| formula | space group | case | functional | remark | A_iso(²⁹Si) [MHz] | ²⁹Si dipolar hyperfine coupling T (A∥ = a_iso + 2T) [MHz] |
|---|---|---|---|---|---|---|
| 4H-SiC | - | Cd(Si) center, 4H polytype, charge +1, spin 3/2, on the hexagonal site of Si, about C3v symmetry, nucleus: Si with 4 C at 1.86 to 1.88 Å, 1.86 Å from the atom with the most spin, mean of 3 alike, the lower in isotropic coupling's size of 2 such | r²SCAN on HSE06 geometries | the isotropic part lacks core polarization | 6.52 | -0.26 |
| diamond cubic Si | Fd-3m | Cl(Si) center, charge 0, spin 1/2, about C1 symmetry, nucleus: Si with 4 Si at 2.35 to 2.36 Å, 3.63 Å from the atom with the most spin | DD-PBE0 on HSE06 geometries | may be spin-contaminated; the isotropic part lacks core polarization | -35.3 | -2.89 |